Computed values

w-GaN:Sc with Sc at 33.3% of cation sites ((0001) film at 0% biaxial strain, one quasi-random Ga32Sc16N48 cell) was studied in DFT (PBEsol) (remark: not checked against measurements), where its a-axis lattice constant equals 3.299 Å and its c equals 5.192 Å.
an O vacancy with added F near the interface of amorphous HfO2 on amorphous InGaZnO4 (2.4 Å into the amorphous InGaZnO4 from interface 1) was studied in hybrid DFT (HSE06) (remark: one site in one model; shallow levels aren't counted; includes a wider rearrangement of the stack), where its stable defect charge from VBM to CBM of amorphous InGaZnO4 equals 1 e.
gaseous ClF4⁺ (cation of: chlorine tetrafluoride) was studied in ωB97M-V//ωB97X-D3(BJ), where its multiplicity of the most stable spin state equals 1.
Within DFT (LDA), wurtzite AlN alloyed with Zn and Ta at 33.3% and 16.7% of the cation sites, respectively (stress-free, one quasi-random Al24Zn16Ta8N48 cell, single domain) (remark: not checked against measurements; linear only in small strains) is found to have a piezoelectric coefficient e33 of 2.52 C/m², a piezoelectric coefficient e31 of -0.46 C/m², a piezoelectric coefficient e15 of -0.26 C/m² and a clamped-film piezoelectric coefficient e31,f of -1.92 C/m².
The reaction Al* + 3 F* + H(Me2amd)(g) → Al vacancy + AlF2(Me2amd)(g) + HF(g) (Me2amd = N,N'-dimethylacetamidinate) at a top Al atom (originally bonded to 2 O and 2 F) on amorphous Al2O3 with 7.2 F/nm² (1.11 nm² cell) was studied in r²SCAN+rVV10 (remark: this method missed its lab check on which materials etch; one patch of a glass that a learned potential made; the surface is metastable, as it has a lower form), where its overall reaction energy per removed atom equals 2.91 eV.
Within r²SCAN+rVV10, lanthanum-doped zinc blende Al0.83Sc0.17N, 12.5 at.% on the cation sublattice (stress-free, one quasi-random Al34Sc8La6N48 cell) is found to have an average Bader charge of Al of 2.48 e, an average Bader charge of Sc of 1.86 e, an average Bader charge of La of 1.78 e and an average Bader charge of N of -2.29 e.
Within DFT (r2SCAN), w-Al0.75Sc0.25N:B with B at 8.33% of cation sites ((0001) film at +3% biaxial strain, one quasi-random Al32Sc12B4N48 cell, single domain) (remark: the same calculation in r2SCAN+rVV10 missed its lab check) is found to have a piezoelectric modulus d33,f of a laterally clamped film along the surface normal of 16.95 pm/V.
the dissociation of adsorbed HCOOH into adsorbed CHOH and O on CH2CHCH2-precovered Rh(111) (3.0 CH2CHCH2 per nm²) (1.01 nm² cell) was studied in harmonic transition-state theory on RPBE//rev-vdW-DF2 (remark: the reactant is unbound in this method, so this means little), where its log10 k_fwd (s⁻¹) at 200 °C equals 0.5, its log10 k_fwd (s⁻¹) at 300 °C equals 2.6 and its log10 k_fwd (s⁻¹) at 400 °C equals 4.1.
B–O bond cleavage in B(OH)2-OB(OH)2 (a cluster model of B2O3) by H3PO4 in aqueous solution (3 further explicit waters, etchant at 1 mol/L, associative path) was studied in r²SCAN-D4/SMD//B3LYP-D4 (remark: this method missed its lab check), where its ΔGRC relative to isolated reactants (T = 25 °C) equals 18.0 kJ/mol, its first transition-state free energy referenced to the reactants at infinite separation (boron–oxygen bond formation, 25 °C) equals 36.5 kJ/mol, its relative Gibbs energy of intermediate 1 (adduct, 25 °C, separated reactants = 0) equals 29.3 kJ/mol, its relative Gibbs energy of the adduct INT2 (25 °C, separated reactants as zero) equals 37.1 kJ/mol, its relative Gibbs energy of TS3 (B-O scission, 25 °C, separated reactants = 0) equals 39.4 kJ/mol and its free energy of the product complex with respect to the isolated reactants at 25 °C equals 9.3 kJ/mol.
Within RPBE, the fcc Ir(111) / ~5 Å melt-quenched TaN / fcc Ir(111) junction (the lowest in energy of 3 small samples, listed from the bottom up, close-packed rows parallel, the two leads twinned) (remark: the same calculation in r2SCAN missed its lab check; a learned potential made the glass) is found to have a W_sep,rigid at the weakest cut of 1.79 J/m2, a relaxed W_sep, weakest rigid-cut plane of 0.52 J/m2, a rigid W_sep between the lower Ir and the TaN of 5.01 J/m2 and a rigid work of separation between the TaN and the upper Ir of 5.12 J/m2.
Within r²SCAN+rVV10, Pca2₁ ZrO2 ((001) film at +1% biaxial strain, uniform polarization reversal with oxygen crossing the cation planes, through Pbcm) is found to have a mean anion displacement relative to the cations of 0.708 Å and a Z* of an anion averaged over its travel of -2.06 e.
Sc in place of Al paired with a vacancy of N at the 180° domain wall on (10-10) in wurtzite AlN (the zigzag inversion boundary IDB*, charge +1, defect at (0.333, 0.667, 0) and (-0.333, 0.333, 0) of the non-polar parent's cell, one defect per 93 Å² of wall) was studied in r²SCAN on r²SCAN+rVV10 geometries (remark: not checked against measurements; uncorrected for its images' field, which can attract the wall), where its binding energy of the defect to the domain wall, positive for attraction equals 0.302 eV and its magnitude of the energy change of the defect from one domain to the other equals 0.000 eV.
Bromine incorporated on the nitrogen sublattice in wurtzite aluminium nitride (#186) (charge +2, no free-carrier scattering, 1e20 defects/cm³, averaged over directions) was studied in HSE06 (partly with r²SCAN force constants) + T-matrix and Boltzmann transport (remark: the same calculation in r2SCAN missed its lab check on dopants that give free carriers; the defect's scattering is probably a little low), where its κL reduction at room temperature equals 63 % and its excess thermal resistivity at room temperature equals 5.1 m K/kW.
Within r²SCAN+rVV10, layered hexagonal AlN doped with 16.7 cat% In, held flat (stress-free, one quasi-random Al40In8N48 cell) is found to have a volume per cation site of 21.11 Å3 and a ratio of lattice constants c/a of 1.289.
polar o-ZrO2 with 3.12% of the cations replaced by Sr and 1.56% of the O sites left vacant as compensation ((111) film at +2% biaxial strain, one quasi-random Zr31SrO63 cell) was studied in DFT (r2SCAN) (remark: not checked against measurements), where its a-axis lattice constant equals 5.343 Å, its b-axis lattice constant equals 5.118 Å and its c equals 5.152 Å.
the step c-[CH(SiH2)CHCHCHCH](ad) → c-[CH(SiH)CHCHCHCH](ad) + H(ad) on the Si-terminated (011) facet of PtSi (b < a < c) was studied in r²SCAN+rVV10//rev-vdW-DF2 (remark: the same calculation in rev-vdW-DF2 missed its lab check; the barrier may be too low, as DFT didn't follow the whole path), where its activation energy (Ea) relative to the adsorbed reactant state equals 0.78 eV.
Within PBEsol with a finer k-mesh on r²SCAN+rVV10 geometries, a (001)-oriented ferroelectric PbTiO3 film (P4mm) sandwiched between short-circuited iridium-terminated IrAl(001) electrodes (17 cation planes thick, ending in TiO2, CsCl-type IrAl strained to fit the film, abrupt single-domain model) (remark: the same calculation in r2SCAN+rVV10 missed its lab check; the electrode is strained by up to 8.3%; carriers spilled into the film in r2SCAN+rVV10, so barriers and fields reflect a pinned band edge, not the interface; includes any change in the interface's bonding) is found to have a change in electron barrier height on polarisation reversal (pointing away from the electrode minus towards it) of 0.74 eV.
Within HSE06 on r²SCAN geometries, a Ga atom (bonded to 4 O; 3.45 Å from the defect) at interstitial H (charge -1; as a hydroxyl; nearest metals Ga at 2.5 Å, In at 2.5 Å, Ga at 2.5 Å, Ga at 2.8 Å and In at 2.9 Å) in a-In-Ga-O (cation ratio In:Ga = 1:5) (remark: such values missed their lab check; a learned potential made the glass; metals trap two of the electrons, and in HSE06 such forms are almost never as stable as charge +1) is found to have a nuclear quadrupole coupling constant C_Q of ⁷¹Ga of 15.9 MHz.
Within DFT (r2SCAN), an O atom (bonded to 3 In and 1 Ga; 2.88 Å from the defect) at interstitial H (charge +1; as a hydroxyl; nearest metals In at 2.4 Å, In at 2.8 Å, Zn at 2.8 Å, In at 2.8 Å and In at 2.9 Å) in amorphous InGaZnO_x (In/Ga/Zn molar ratio 3/1/1) (remark: such values missed their lab check; a learned potential made the glass; the sign means little, as η is near 1) is found to have a C_Q (e²qQ/h) of ¹⁷O of 2.51 MHz and a quadrupolar asymmetry of 0.94.
the ionizing electron–SnCl3(O2CH) collision in the gas phase that yields the SnCl3 cation, a neutral O2CH fragment and 2 free electrons was studied in B2GP-PLYP-D3(BJ)//ωB97X-D3(BJ) (remark: not checked against measurements), where its thermodynamic threshold energy at 0 K equals 12.41 eV.
The reaction Si-C + HF → Si-F + H-C of one molecule with one Si-C bond in amorphous SiCN:H with a hydrogen content of 21 at.% (simulation cell Si46N32C26H28) (at one 1.91 Å bond picked as typical, with the attacked Si bonded to 2 N and 2 C, and the leaving C to 1 H and 3 Si at angles of 97°, 112° and 127° to the bond, with the molecule beside it, before it reacts) was studied in r²SCAN+rVV10 (remark: the glass is a bond-switching model), where its Si–C distance (attacked atom to leaving atom) equals 1.90 Å, its separation between the Si under attack and the incoming molecule's F equals 3.88 Å, its F–H distance (F from the molecule, H the transferred atom) equals 0.99 Å and its leaving C–transferred H separation equals 3.54 Å.
The coherent twin boundary on (111) in Al (Fm-3m) was studied in PBEsol on r²SCAN geometries (remark: not checked against measurements), where its fault energy per unit area equals 54.5 mJ/m².
the gas-phase DEA channel Ge(OH) + e⁻ → Ge⁻ + OH was studied in B2GP-PLYP-D3(BJ)//ωB97X-D3(BJ) (remark: not checked against measurements), where its thermodynamic threshold energy at 0 K equals 3.07 eV.
the fragmentation of gaseous C3H6 into C2H3 and CH3⁻ upon electron capture (parent molecule: propene) was studied in B2GP-PLYP-D3(BJ)//ωB97X-D3(BJ) (remark: not checked against measurements), where its thermodynamic threshold energy at 0 K equals 4.29 eV.
a free pair of neutral bromine and tellurium atoms (lowest electronic state found, head-on collision, by centre-of-mass energy) was studied in scalar-relativistic ωB97M-V (remark: not checked against measurements), where its minimum interatomic separation R_min in a collision at 1 eV equals 1.974 Å, its minimum interatomic separation R_min in a collision at 3 eV equals 1.890 Å, its minimum interatomic separation R_min in a collision at 10 eV equals 1.717 Å, its minimum interatomic separation R_min in a collision at 30 eV equals 1.492 Å, its minimum interatomic separation R_min in a collision at 100 eV equals 1.195 Å and its minimum interatomic separation R_min in a collision at 300 eV equals 0.930 Å.
The reaction SnCl4(g) + H* → SnCl3* + HCl(g) (exchange with a surface group; the two bonds swap partners) at a surface Si atom on H-terminated Si(111) (1.15 nm² cell) was studied in rev-vdW-DF2//r²SCAN+rVV10 (remark: not checked against measurements), where its reactant adsorption energy (negative if bound) equals -0.36 eV.
the aqueous half-reaction [Mn(NH3)(H2O)5]³⁺ + H2O + e⁻ ⇌ [Mn(NH3)(H2O)6]²⁺ was studied in ωB97M-V/C-PCM//B3LYP-D4 with no outer waters and a literature proton hydration energy (remark: the same calculation in ωB97M-V/SMD missed its lab check), where its standard reduction potential on the SHE scale equals 2.58 V.
the gas-phase reaction Mo(NtBu)2(NMe2)2 + H2 → Mo(NtBu)2H(NMe2) + HNMe2 was studied in PBE0-D3(BJ) (remark: not checked against measurements), where its single-step enthalpy barrier at 298 K from separated reactants equals 110.2 kJ/mol and its single-step activation entropy from isolated reactants at T = 298 K, p = 1 bar equals -127 J/(mol K).
gaseous MnBr2⁺ (quintet, cation of: manganese dibromide) was studied in ωB97M-V//ωB97X-D3(BJ) (remark: spin-contaminated), where its quintet → septet electronic energy change ΔEel equals 0.20 eV.
Within rev-vdW-DF2, further F atom added to Mo(110) with an existing F coverage of 10.7 atoms nm⁻² (1.12 nm² cell) (remark: the layer rearranges into a higher form than its reference, and a lower one may exist; the layer has a lower arrangement that the search missed) is found to have a d(F_ads–Mo_surf), shortest of 2.12 Å.
Rhodium incorporated on the aluminum sublattice in B2 ruthenium monoaluminide was studied in DFT (PBEsol) (remark: not checked against measurements), where its trace of the relaxation volume tensor equals 1.7 Å3, its dE_f/dε for biaxial strain in the (001) plane, tension positive equals -24 meV/% and its strain derivative of the defect formation energy under uniaxial tension along [100] equals -8 meV/%.
Within CCSD(T)//ωB97X-D3(BJ), the gas-phase electron-impact dissociative ionization GaHCl2 + e⁻ → Cl⁺ + GaHCl + 2e⁻ (remark: not checked against measurements) is found to have a thermodynamic threshold energy at 0 K of 17.26 eV.